Calculated properties

We ran r2SCAN meta-GGA on a (100) film of CePd₂Si₂ (roughly 8 angstroms thick) and found that its computed band-gap energy is 0.00 eV.
We ran HSE06 hybrid DFT on AgBr₆KRe [P312, trigonal] and found that its cell volume per atom is 34.8 A^3/atom.
We ran optB86b-vdW on the Vac_{Cu}⁰ defect in Cu₄InLa [F4̄3m, cubic] (24-atom supercell, referenced to the pure elements) (remark: doubtful: it includes the strain energy of another functional's geometry) and found that its formation energy is 0.96 eV.
We ran HSE06 hybrid DFT on Ag₂Cr₂S₆Sb [C2/m, monoclinic] and found that its magnetization M is 0.45 μB/atom.
When Al5GaP5As [P1] is calculated with HSE06 hybrid DFT, the ΔHf is -0.68 eV per atom.
We ran SevenNet-0 (machine-learned potential) on FeGaGeMn₅ [Amm2, orthorhombic] and found that its θD from the mean sound velocity is 289.3 K.
We ran HSE06 hybrid DFT on the Mg_{As} defect (next to 3 Pd and 6 Y) in AsPdY [P31m, trigonal] (1 in every 9 substituted) (remark: doubtful: it includes the strain energy of another functional's geometry) and found that its substitutional energy is 4.53 eV.
We ran r2SCAN meta-GGA on the Nb_{Zr} defect in Al₃Hf₂Zr₂ [P6/mmm, hexagonal] (1 in every 12 substituted) and found that its substitutional energy is 0.66 eV.
We ran DFT (PBEsol) on the Al_{Y}⁰ defect (next to 5 Ag, 3 Al and 6 Y) in Ag₂AlY₃ [P3̄m1, trigonal] (36-atom supercell, referenced to the pure elements) and found that its formation energy is 0.63 eV.
When the Nb_{Sc} defect (site 2 of 2) in Ga₁₂Sc₃Zr [P4/mmm, tetragonal] (1 in every 6 substituted) is calculated with r2SCAN+SOC (remark: doubtful: it includes the strain energy of another functional's geometry), the substitutional energy is 1.47 eV.
We ran HSE06 hybrid DFT on the (010) surface plane of I₅Na₄Tl [Immm, orthorhombic] (6.6 Å slab) and found that its electron affinity is 1.85 eV.
When a neutral Sc-on-Na antisite (site 2 of 2) in Na2LiScCl6 [R3] (40-atom cell) is calculated with HLE16, the computed largest spacing between adjacent energy levels near the Fermi level is 2.846 eV and the computed energy gap between occupied and unoccupied states is 0.000 eV.
We ran r2SCAN meta-GGA on the (100) surface plane of CaCd₂Cu₉ [P4/mbm, tetragonal] (8.3 Å slab) and found that its γ_surf is 1.42 J/m^2.
We ran DFT (PBEsol) on BrCl₃Cs₂Yb [Immm, orthorhombic] and found that its mean high-frequency relative permittivity is 2.733 and its orientationally averaged refractive index in the long-wavelength limit is 1.653.
We ran MACE-MPA-0 (machine-learned potential) on La₂O₆SnSr [R3, rhombohedral] and found that its cell volume per atom is 16.2 A^3/atom.
We ran r2SCAN+rVV10+SOC on the Vac_{Cu}⁰ defect (next to 2 Cu and 6 Sn) in AuCu₆Sn₅ [Pm, monoclinic] (24-atom supercell, referenced to the pure elements) (remark: doubtful: it includes the strain energy of another functional's geometry) and found that its formation energy is 0.59 eV.
When the Ru_{Si} defect in thortveitite-type yttrium pyrosilicate (16.7% Ru doping) is calculated with TASK, the computed energy gap between occupied and unoccupied states is 1.718 eV.
When the (110) surface of MgPb4Se5 [C2/m] (12.0 Å film) is calculated with WC (remark: doubtful: it includes the strain energy of another functional's geometry), the γ_surf is 0.52 J/m^2.
When Sr2ScPd7P3 [I-4m2] is calculated with r2SCAN+SOC, the mean density of states in a window of roughly ±0.4 eV centred on EF is 0.391 states/eV per atom.
When α-germanium monotelluride is calculated with DFT (PBEsol), the computed largest spacing between adjacent energy levels near the Fermi level is 0.433 eV and the computed energy gap between occupied and unoccupied states is 0.433 eV. In the lab, it shows an optical gap of 0.8 eV (crystalline, approximate absorption edge, probably Burstein-shifted above the true gap).
We ran HSE06 hybrid DFT on the (010) surface of FeCo5 [Cmmm] (21.0 Å film) and found that its vacuum work function is 4.10 eV.
We ran DFT (PBEsol) on Sb substituting for Si in SrPd2GaSi [P4/nmm] (1 in 8) and found that its substitutional energy is 0.01 eV.
We ran r2SCAN meta-GGA on AuCa₂Sr [P4mm, tetragonal] and found that its computed band-gap energy is 0.00 eV.
When AsLa₂O₂PPdPt [Pmm2, orthorhombic] is calculated with MS-B86bl, the mean density of states in a window of roughly ±0.4 eV centred on EF is 0.388 states/eV per atom.